- CaSnGeP2 (R3m, no. 160): HSE03 optical absorption threshold at 10 per micron 1.025 eV, optical reflectivity at a wavelength of 589 nm 44.44 %, extinction coefficient k at 589 nm 1.699, real part of the complex refractive index at 193 nm 0.620, extinction coefficient k at 193 nm 2.340